Computed values

[r²SCAN+rVV10] α-cristobalite SiO2(101) with 4.9 single silanols per nm², etch step (*O)3SiCl + HF(g) → (*O)2SiClF + *OH (HF breaking the Si-O back bond), 1.63 nm² cell: highest occupied orbital energy of the initial slab on the absolute vacuum scale = -8.23 eV, pre-reaction lowest unoccupied energy level of the slab with respect to vacuum = -1.58 eV, change in outward dipole moment per cell from the initial surface to the transition state = -0.03 e Å
[r²SCAN+rVV10] H-terminated Si(111) (one H per surface Si atom), etch step (*Si)SiH2Cl + HF(g) + H2O(g) → *SiH + H2O(g) + SiH2ClF(g) (HF breaking the last Si-Si back bond, with H2O as the proton's relay), 1.15 nm² surface cell (remark: its k-points omit Γ, so the gap may be too wide): highest occupied orbital energy of the initial slab on the absolute vacuum scale = -5.23 eV, pre-reaction lowest unoccupied energy level of the slab with respect to vacuum = -3.80 eV, highest occupied energy level of the slab relative to vacuum after the reaction step and removal of any gaseous product = -5.05 eV, position of the slab's lowest empty electronic level after the step and loss of any gaseous product (vacuum level set to zero) = -3.62 eV